{"formula": "AlBNP", "sg": "P-6m2", "case": "Ti substituting for Al, under +1.5% of biaxial strain in the (0001) plane (on the ordered crystal's own axes), 12.5% Ti", "xc": "PBE+D3(BJ)", "lattice parameter along the a axis [Å]": 3.208, "c [Å]": 6.243, "⟨d⟩ from the doped site to its 3 NNs [Å]": 1.900, "volume change per atom [%]": -3.156}
{"formula": "Sc3SbTe6", "case": "sheet", "xc": "DFT-PBEsol", "remark": "doubtful: it includes the strain energy of another functional's geometry", "E_mix (reference: Sc2Te3 and Sb2Te3 sheets of the same type) [meV per atom]": -6.217}
{"formula": "GeBi2I2", "sg": "R-3m, rhombohedral", "case": "sheet, 1 layer", "xc": "PBE+D3(BJ)", "vacuum work function [eV]": 4.7}
{"formula": "Ga3Al2Sb5", "sg": "Imm2", "case": "(100) surface, 8.7 Å film", "xc": "DFT-PBE", "remark": "doubtful: it includes the strain energy of another functional's geometry", "E_surf [J/m^2]": 0.5}
{"formula": "L12 ScPd3", "case": "tin dopant on a palladium site (Sn_Pd), 1 in 24", "xc": "DFT-PBEsol", "lattice parameter along the a axis [Å]": 3.958, "⟨d⟩ from the doped site to its 12 NNs [Å]": 2.839, "volume change per atom [%]": 1.094}
{"formula": "titanium monocarbide", "sg": "P63/mmc, hexagonal", "case": "(0001) slab, 4.3 Å film", "xc": "DFT-PBE", "average nearest-neighbor distance [Å]": 2.019, "vertical distance between the film's topmost and bottommost nuclei [Å]": 2.023, "minimum atomic pair distance r_min [Å]": 2.019}
{"formula": "D1a WNi4", "case": "(001) slab, 7.1 Å film", "xc": "DFT (LDA)", "remark": "doubtful: it includes the strain energy of another functional's geometry", "E_surf [J/m^2]": 3.3}
{"formula": "B27 titanium monosilicide", "case": "(010) slab, 3.6 Å film", "xc": "RPBE", "vacuum work function [eV]": 4.2}